## 3R-molybdenum ditelluride (R3m)
r2SCAN results
remark: signs depend on the cell's orientation
second-harmonic coefficient (d33): -50.3 pm/V
second-harmonic coefficient (d22): 16.9 pm/V
second-harmonic coefficient (d31): -6.44 pm/V

## triclinic ordered BaSe1.5S0.5 (P1)
r2SCAN results
remark: signs depend on the cell's orientation
second-harmonic coefficient (d22): -5.04 pm/V
second-harmonic coefficient (d32): 2.00 pm/V
second-harmonic coefficient (d13): 1.41 pm/V
second-harmonic coefficient (d12): -1.16 pm/V
second-harmonic coefficient (d16): -1.15 pm/V
second-harmonic coefficient (d31): -0.74 pm/V